* α-Al2O3(0001) bearing 15.3 bridging OH per nm² (hydroxylated), reaction O-ZrCl3* + H2O → O-ZrCl2(OH)* + HCl (co-reactant's ligand exchange; following O-H* + ZrCl4 → O-ZrCl3* + HCl; the grafted Zr is bonded to one O and two OH of the surface), 1.37 nm² supercell: HSE06-D3(BJ)//r²SCAN+rVV10 calculated gap of the thin slab with its surface states (before the step) 5.42 eV, highest occupied level of the slab (before the step, relative to vacuum) -7.87 eV, lowest unoccupied level of the slab (before the step, relative to vacuum) -2.45 eV, calculated gap of the thin slab with its surface states (after the step, with any gaseous product gone) 5.82 eV, highest occupied level of the slab (after the step, with any gaseous product gone, relative to vacuum) -7.43 eV, lowest unoccupied level of the slab (after the step, with any gaseous product gone, relative to vacuum) -1.60 eV
* hydroxylated monoclinic HfO2(001), with 7.6 bridging OH per nm², reaction O-H* + O-Mg(C5H5)* → (O)2Mg* + CpH (later ligand exchange; following O-H* + MgCp2 → O-Mg(C5H5)* + CpH; the grafted Mg is bonded to two O and one OH of the surface), 1.06 nm² cell: HSE06-D3(BJ)//r²SCAN+rVV10 calculated gap of the thin slab with its surface states (before the step) 4.04 eV, highest occupied level of the slab (before the step, relative to vacuum) -6.24 eV, lowest unoccupied level of the slab (before the step, relative to vacuum) -2.20 eV, calculated gap of the thin slab with its surface states (at the transition state) 5.00 eV, calculated gap of the thin slab with its surface states (after the step, with any gaseous product gone) 4.88 eV, highest occupied level of the slab (after the step, with any gaseous product gone, relative to vacuum) -7.00 eV
* α-SiO2 (cristobalite) (101) with 4.9 surface Si-CH3 moieties per nm², etch step (*O)3Si(CH3) + HF(g) + NH3(g) → (*O)3SiF + CH4(g) + NH3(g) (HF replacing CH3, with NH3 as the proton's relay), 1.63 nm² surface cell: HSE06-D3(BJ)//r²SCAN+rVV10 calculated gap of the thin slab with its surface states (before the step) 7.36 eV, highest occupied level of the slab (before the step, relative to vacuum) -8.14 eV, lowest unoccupied level of the slab (before the step, relative to vacuum) -0.78 eV, calculated gap of the thin slab with its surface states (at the transition state) 5.41 eV, calculated gap of the thin slab with its surface states (after the step, with any gaseous product gone) 7.51 eV, highest occupied level of the slab (after the step, with any gaseous product gone, relative to vacuum) -8.33 eV
* H-covered Si(001)-2×1, strained by −1.5% in its plane, neutral In atom on Si's site, 2.29 nm² cell: HSE06-D3(BJ)//r²SCAN+rVV10 (remark: its electronic state is in doubt; its k-points omit Γ, so the gap may be too wide) calculated gap of the thin slab with its surface states (with In in the fourth atomic layer (between the dimer rows)) 0.31 eV, highest occupied level of the slab (with In in the fourth atomic layer (between the dimer rows), relative to vacuum) -5.08 eV, lowest unoccupied level of the slab (with In in the fourth atomic layer (between the dimer rows), relative to vacuum) -4.78 eV, calculated gap of the thin slab with its surface states (with In in the fourth atomic layer (under a dimer row)) 0.28 eV, highest occupied level of the slab (with In in the fourth atomic layer (under a dimer row), relative to vacuum) -5.07 eV, lowest unoccupied level of the slab (with In in the fourth atomic layer (under a dimer row), relative to vacuum) -4.79 eV
* Si0.5Ge0.5(100)-(2×1), with one H on each dimer atom, etch step H2O2(g) → H2O (near the surface, with no covalent bond to it) + O (on the site's neighbour Ge and a further Ge), with the surface's Ge-Ge parted (the first reaction of H2O2 near the Si-Ge back bond of (*Ge)(*GeH)(*Si)SiH), near the site: one Ge that starts bonded to Si at 2.40, Ge at 2.43, Ge at 2.45 and Ge at 2.45 Å, 1.22 nm² cell: HSE06-D3(BJ)//r²SCAN+rVV10 (remark: a structure isn't fully relaxed; its electronic state is in doubt; its k-points omit Γ, so the gap may be too wide; one random arrangement of the alloy) calculated gap of the thin slab with its surface states (with the products adsorbed) 0.40 eV
* adsorbate-free wurtzite-type ZnO(10-10), etch step SOCl2(g) → Cl (on 2 Zn) + SOCl (on 1 O and 1 Zn), with the surface's Zn-O formed, and Zn-O parted (SOCl2 breaking its S-Cl bond), 1.34 nm² surface cell: r²SCAN+rVV10 (remark: a lower product lies off this path) calculated gap of the thin slab with its surface states (with the products adsorbed) 1.28 eV
* (111)-oriented silicon in which every top surface atom carries one F atom, etch step (*Si)SiF3 + Cl2(g) → *SiCl + SiClF3(g) (Cl2 breaking the last Si-Si back bond; once the site has reacted with 2 F2), 1.15 nm² surface cell: HSE06-D3(BJ)//r²SCAN+rVV10 (remark: an adsorbed atom starts beneath the surface; its k-points omit Γ, so the gap may be too wide) calculated gap of the thin slab with its surface states (before the step) 1.94 eV, highest occupied level of the slab (before the step, relative to vacuum) -7.43 eV, lowest unoccupied level of the slab (before the step, relative to vacuum) -5.49 eV
* OH/H-terminated AlN(10-10) (one OH per surface Al, one H per surface N), etch step *Al + *NH + HF(g) + NH3(g) → *Al-F + *NH-H + NH3(g) (HF splitting its H-F bond over Al and NH, with NH3 as the proton's relay), 0.93 nm² surface cell: r²SCAN+rVV10 (remark: the surface is metastable, as it has a lower form) calculated gap of the thin slab with its surface states (before the step) 5.09 eV
* H-terminated 4H-SiC(0001) (one H per surface Si atom), etch step (*C)SiH3 + *Si-H → *C-*Si + SiH4(g), where the two that stay were already bonded before the step (SiH4 leaving, with a neighbour's H; once the site has reacted with 2 H2), 0.98 nm² surface cell: HSE06-D3(BJ)//r²SCAN+rVV10 (remark: may include the relief of strain in an etched pit; on the hexagonally stacked one of this polytype's two terraces) calculated gap of the thin slab with its surface states (after the step, with any gaseous product gone) 2.72 eV, highest occupied level of the slab (after the step, with any gaseous product gone, relative to vacuum) -5.92 eV, lowest unoccupied level of the slab (after the step, with any gaseous product gone, relative to vacuum) -3.20 eV
* β-Si3N4(0001) terminated with 6.0 NH2 and 6.0 NH groups per nm², reaction N-H* + SiMe(OMe)3 → N-SiMe(OMe)2* + MeOH (first ligand exchange), 1.50 nm² supercell: r²SCAN+rVV10 calculated gap of the thin slab with its surface states (before the step) 3.70 eV, calculated gap of the thin slab with its surface states (at the transition state) 3.78 eV, calculated gap of the thin slab with its surface states (after the step, with any gaseous product gone) 3.70 eV
* monoclinic ZrO2(-111) bearing 4.5 bridging OH per nm² (hydroxylated), reaction O-AlMe(OiPr)* + H2O → O-Al(OH)(OiPr)* + CH4 (co-reactant's ligand exchange; following O-H* + AlMe2(OiPr) → O-AlMe(OiPr)* + CH4; the grafted Al is bonded to two O of the surface), 1.33 nm² supercell: HSE06-D3(BJ)//r²SCAN+rVV10 calculated gap of the thin slab with its surface states (before the step) 5.49 eV, highest occupied level of the slab (before the step, relative to vacuum) -7.16 eV, lowest unoccupied level of the slab (before the step, relative to vacuum) -1.67 eV, calculated gap of the thin slab with its surface states (at the transition state) 5.53 eV, calculated gap of the thin slab with its surface states (after the step, with any gaseous product gone) 5.53 eV, highest occupied level of the slab (after the step, with any gaseous product gone, relative to vacuum) -6.88 eV
* amorphous Si2N2O with 1.7 NH2, 3.4 OH and 3.4 NH per nm², etch step (*N)(*O)2Si(NH2) + H2O(g) → (*N)(*O)2Si(OH) + NH3(g) (H2O replacing NH2), at the Si that starts bonded to O at 1.63, O at 1.64, N at 1.71 and N at 1.72 Å, whose 1.71 Å bond breaks, 1.18 nm² cell: HSE06-D3(BJ)//r²SCAN+rVV10 (remark: one patch of a glass that a learned potential made; one site of one small amorphous model; the surface is metastable, as it has a lower form) calculated gap of the thin slab with its surface states (before the step) 5.19 eV, highest occupied level of the slab (before the step, relative to vacuum) -6.25 eV, lowest unoccupied level of the slab (before the step, relative to vacuum) -1.06 eV, calculated gap of the thin slab with its surface states (at the transition state) 5.03 eV